formula, space group, functional, result, experiment
UB2, P6/mmm, r²SCAN, E_f -0.6 eV per atom, "formation enthalpy -161.6 kJ/mol, or -0.5583 eV/atom (298 K)"
Cu3S2, "P-421m, tetragonal", r²SCAN, stiffness coefficient c11 153 GPa; stiffness coefficient c12 67.4 GPa; stiffness coefficient c13 83.5 GPa; stiffness coefficient c33 135 GPa; stiffness coefficient c44 31.3 GPa; stiffness coefficient c66 25.8 GPa, -
YMg4Cu, "Pmma, orthorhombic", r²SCAN, spectral width of the indefinite-permittivity range 0.00 eV; mean imaginary part of the interband dielectric function from 800 to 2500 nm 50, -
CsRbPbSe2, C2/m, r2SCAN+rVV10, calculated minimum direct band gap 1.35 eV; calculated band gap in the presence of spin-orbit coupling 1.00 eV, -
Ba4YPt3O12, "C2/m, monoclinic", HSE, calculated VBM–CBM gap 0.0 eV, -
Hf7ZrO16, "P-1, triclinic", r²SCAN, density-of-states mass of conduction electrons 2.1 mₑ; CB effective density of states at 300 K 7.9e+19 cm⁻³; gap to the next-higher conduction band 0.24 eV; mh* 2.6 mₑ; hole DOS effective mass 3.8 mₑ; Nv at 300 K 1.8e+20 cm⁻³, -
Na2Ce3Br8, "P1, triclinic", r2SCAN+U, magnetisation μ0M 0.16 T, -
ScZrFe2Ge2C, Cm, r²SCAN, bulk resistivity times mean free path along the axis where the product is largest 33.4 ×10⁻¹⁶ Ω m², -